## ZnSr$_{2}$NSb (P2$_{1}$/m), neutral Sr$_{Zn}$ defect, supercell of 30 atoms
r2SCAN results
mean outward shift of the defect site's first shell of neighbours: 0.095 Å
largest shift of a host atom: 0.313 Å

## BiCuBa (P6$_{3}$/mmc), neutral V$_{Ba}$ defect, supercell of 24 atoms
r2SCAN results
mean outward shift of the defect site's first shell of neighbours: -0.020 Å
largest shift of a host atom: 0.052 Å